Computed values

Ni3Ga2Se2 (space group R-3m); rev-vdW-DF2; ΔE_f -0.29 eV atom⁻¹
Zr2AgAuCd4 intermetallic (space group Amm2); MACE-MPA-0 (machine-learned potential); average volume per atom 20.9 Å³ per atom
Li2CuSbS4 (space group Pc), -1% biaxial strain in the (001) plane; HSE; strong-absorption edge at α = 10 × 10⁴ cm⁻¹ 2.491 eV; 589 nm reflectivity 22.29 %; RI at 589 nm 2.788; imaginary refractive index (589 nm) 0.005; RI at 193 nm 2.521; imaginary refractive index (193 nm) 0.731
Nb8Cu intermetallic (space group I4/mmm); GGA-PBEsol; average volume per atom 16.9 Å³ per atom
Cu3Cd2AsO6 (space group C2/m); GGA-PBEsol; ΔE_f -0.90 eV atom⁻¹
AlRu7 (space group P2/m); GGA-PBEsol; average volume per atom 13.5 Å³ per atom
indium gallium aluminum antimonide (InGaAl6Sb8) (space group Cm); HSE; calculated lowest direct bandgap 1.242 eV
lithium tin fluoride (Li2SnF6) (space group P321); HSE; average volume per atom 11.7 Å³ per atom